{"formula": "trigonal PdAuSb2", "sg": "P-3m1, #164", "xc": "r2SCAN", "lattice constant a [Å]": 4.286, "cell length c [Å]": 5.582, "calculated density [g/cc]": 10.23, "avg. NN distance r_NN [Å]": 2.775, "minimum first-shell distance around Sb [Å]": 2.769, "longest Sb–X distance (X = first-shell neighbor) [Å]": 2.918}
{"formula": "hexagonal Co3Cu", "sg": "P-6m2, #187", "xc": "PBEsol", "lattice constant a [Å]": 2.461, "cell length c [Å]": 8.079, "calculated density [g/cc]": 9.418, "avg. NN distance r_NN [Å]": 2.425, "minimum first-shell distance around Cu [Å]": 2.461, "longest Cu–X distance (X = first-shell neighbor) [Å]": 2.526}